When a Ca1 F8 Sb2(001) slab [C2/m] is calculated with r2SCAN+rVV10, the surface energy σ is 0.19 J/m². When a Cu3 O6 W1(100) slab [Pa-3] is calculated with r²SCAN, the surface energy σ is 0.60 J/m². When a F48 In8 P7 Rh1(10-1) slab [P1] is calculated with r²SCAN (remark: perhaps lowered by a distortion), the surface energy σ is 0.12 J/m². When a Cu2 Ge1 S3 Se1 Zn1(001) slab [Cm] is calculated with r2SCAN+rVV10 (remark: may be polar), the surface energy σ is 1.23 J/m². When a Nb14 S5(100) slab [Pnma] is calculated with PBEsol, the surface energy σ is 1.92 J/m². We ran r²SCAN on an Er5 Ge3 N1(11-22) slab [P6<sub>3</sub>/mcm] and found that its surface energy σ is 1.25 J/m². When a Be8 Cd7 P32 Pb1 Sn16(210) slab [P-4] is calculated with r²SCAN, the surface energy σ is 0.77 J/m². When the (013) surface of Ba3PdSb2 [Pnma] is calculated with r2SCAN+rVV10, the surface energy σ is 0.59 J/m². When a N2 Zn1 Zr1(210) slab [Pna2<sub>1</sub>] is calculated with r²SCAN (remark: perhaps lowered by a distortion), the surface energy σ is 1.61 J/m². When an Al2 Ge1 Mn3(151) slab [Cmmm] is calculated with r²SCAN, the surface energy σ is 1.40 J/m². We ran r2SCAN+rVV10 on a C2 Nb1 Ti3 Tl2(0001) slab [P3m1] and found that its surface energy σ is 2.02 J/m². When a S4 Te1 Zn5(101) slab [I-4m2] is calculated with r2SCAN+rVV10 (remark: may be polar), the surface energy σ is 0.66 J/m².